Calculated properties

HSE06 gives BeCuGaSe3 (space group Cc) (-0.5% biaxial strain in the (001) plane) a calculated band-gap energy of 2.21 eV.
HSE06+BSE gives Sc₂PAlO₆ (space group #146) a ground-state direct-exciton binding energy of 1.064 eV, a lowest optically allowed excitonic transition energy of 3.283 eV and a n(589 nm) with excitonic effects of 2.075.
PET-MAD-S 1.6 (machine-learned potential) predicts that W₅Se₈ (space group #12) has a shear modulus (VRH average) of 43.84 GPa, an E_VRH of 113.6 GPa, a Poisson's ratio (Voigt–Reuss–Hill average) of 0.295, a polycrystalline P-wave velocity of 3.881 km/s, a S-wave velocity of the polycrystalline material of 2.091 km/s and a Debye temperature (elastic) of 257.1 K.
r²SCAN gives BaTa2Se2S4 (space group Cm) (at 2 GPa) a calculated direct gap Eg,dir of 1.272 eV.